First-principles data

r2SCAN+D3(BJ)-ATM predicts that Ga5AlN6 (gallium aluminum nitride) in Cmmm, No. 65 has a volume of 9.1 Å³ per atom.
DFT-HSE06 predicts that Mg6LaHf in P4/mmm has a calculated band gap of 0.00 eV.
DFT (LDA) predicts that MoTaC2 in P63/mmc has a calculated band gap of 0.00 eV.
GW (G₀W₀@HSE06) predicts that SrTiSi2O7 in Cmcm, No. 63 (under uniaxial strain of +1.5% in the [001] direction) has a calculated band gap of 7.34 eV.
DFT-PBEsol predicts that otavite (CdCO3) (P = 1.5 GPa) has a calculated band gap of 2.84 eV.
AM05 predicts that NbSi2C3 in I-4m2 has a calculated band gap of 0.00 eV.
rVV10 gives PbP (lead phosphide) in R3m, No. 160 (remark: without LO-TO splitting) a top optical phonon of 236 cm⁻¹.
PET-OMat-S (machine-learned potential) predicts that intermetallic TiCu in Cmmm, No. 65 has a highest zone-centre vibration of the computed cell of 251.9 cm⁻¹.
DFT-r2SCAN predicts that rocksalt TiC in Fm-3m, No. 225 (under uniaxial strain of +0.75% in the [001] direction) has a density of states within about 0.2 eV of the Fermi level of 0.128 states/eV per atom, a Drude plasma energy (mean over directions) of 3.816 eV, a Drude plasma energy (in the basal plane) of 3.809 eV, a Drude plasma energy (along c) of 3.828 eV, a resistivity times mean free path, ρλ (mean over directions) of 23.35 10⁻¹⁶ Ω m² and a resistivity times mean free path, ρλ (in the basal plane) of 23.39 10⁻¹⁶ Ω m².
PET-OMat-S (machine-learned potential) predicts that Sc2TiSnN (scandium titanium tin nitride) in P4/mmm, No. 123 has a volume of 16.9 Å³ per atom.
PET-OMAD-S (machine-learned potential) predicts that HfSiP2 in Pm, No. 6 has an energy of formation of -0.79 eV per atom.
PET-MAD-S 1.6 (machine-learned potential) gives LaScN2 (lanthanum scandium nitride) in R3m, No. 160 a volume of 14.5 Å³ per atom.
DFT-HSE06 gives Ga3AlP2Sb2 in P3m1, No. 156 a volume of 24.6 Å³ per atom.
PET-OMAD-S (machine-learned potential) predicts that Ga5AlAs4Sb2 in P3m1, No. 156 has a bulk modulus of 58 GPa.
mBEEF predicts that NbNi in P4/mmm has a density of states within about 0.2 eV of the Fermi level of 0.893 states/eV per atom and a mean Fermi velocity of 4.554 10⁵ m/s.
DFT (LDA) predicts that Ti3Ir2NiAl3 in P-62m has a volume of 14.2 Å³ per atom.